InAlPAs [P3m1] by DFT (PBE) => lattice constant a 4.108 Å, lattice constant c 6.804 Å, density 4.137 g/cm³, mean distance to the nearest neighbour 2.500 Å, mean distance from P to its 4 nearest neighbours 2.499 Å
FeSi-type ruthenium monosilicide [P2_13] by DFT (PBE) => lattice constant a 4.735 Å; vs experiment: a = 4.707 Å (B20)
Ga5AlN6 (gallium aluminum nitride) [P3m1] by DFT (PBEsol) => lattice constant a 3.171 Å, lattice constant c 15.47 Å
MoNi intermetallic [P4/nmm] by DFT (PBE) => lattice constant a 3.140 Å, lattice constant c 5.431 Å, density 9.594 g/cm³, mean distance to the nearest neighbour 2.553 Å, shortest distance between two atoms 2.538 Å
CoNiSi4 (cobalt nickel silicide) [P4/mmm], Ni-site Pt, 1 out of 4 by r2SCAN meta-GGA => lattice constant a 3.796 Å, lattice constant c 5.414 Å, mean distance from the doped site to its 8 nearest neighbours 2.439 Å, change in volume per atom 2.931 %
Hf2TiN3 [P-3m1] by DFT (PBEsol) => lattice constant a 3.129 Å, lattice constant c 7.587 Å
Mg2CdZnTe4 [P1] by DFT (PBE) => lattice constant a 8.748 Å, lattice constant b 8.758 Å, lattice constant c 9.121 Å
NiCuAl intermetallic [P3m1], Ni-site Pt, 1 out of 9 by DFT (PBE) => lattice constant a 2.700 Å, lattice constant c 6.066 Å, mean distance from the doped site to its 12 nearest neighbours 2.656 Å, change in volume per atom 1.532 %
ordered Ta0.25Nb0.75Sb [Cm], Nb-site Zr (site 2 of 4), 1 out of 12 by DFT (PBE) => lattice constant a 7.531 Å, lattice constant b 7.447 Å, lattice constant c 12.91 Å, mean distance from the doped site to its 6 nearest neighbours 2.868 Å, change in volume per atom 0.781 %
TiNiSi2 (titanium nickel silicide), film, in (001) orientation,, slab thickness of about 10 Å, surface indexed in the ordered cell by DFT (PBEsol) => lattice constant a 3.842 Å, lattice constant b 5.595 Å, mean distance to the nearest neighbour 2.351 Å, height between the outermost atoms 7.790 Å
Si2CGe [P3m1], Ge-site As, 1 out of 9 by r2SCAN meta-GGA => lattice constant a 3.460 Å, lattice constant c 5.880 Å, mean distance from the doped site to its 4 nearest neighbours 2.318 Å, change in volume per atom 0.225 %
Cu2O [Pn-3m], N substituting for O, 12.5% N by DFT (PBEsol) => lattice constant a 4.225 Å, mean distance from the doped site to its 4 nearest neighbours 1.792 Å, change in volume per atom -0.496 %
antimony(III) sulfide [Pnma], Sb-site Ti (3-fold site), 1 out of 16 by PBE+D3(BJ) => lattice constant a 11.09 Å, lattice constant b 3.843 Å, lattice constant c 10.66 Å, mean distance from the doped site to its 3 nearest neighbours 2.507 Å, change in volume per atom -2.843 %
VNbCN [P3m1] by DFT (PBEsol) => lattice constant a 2.884 Å, lattice constant c 5.475 Å, density 7.151 g/cm³, mean distance to the nearest neighbour 2.126 Å, shortest distance between two atoms 2.093 Å
ScCu3Se3 (scandium copper selenide) [R-3] by DFT (PBEsol) => lattice constant a 6.728 Å, lattice constant c 18.93 Å
In3AlSb2As2 [C2], Si substituting for Sb, 12.5% Si by r2SCAN meta-GGA => lattice constant a 13.81 Å, lattice constant b 6.202 Å, lattice constant c 6.187 Å, mean distance from the doped site to its 4 nearest neighbours 2.565 Å, change in volume per atom -1.534 %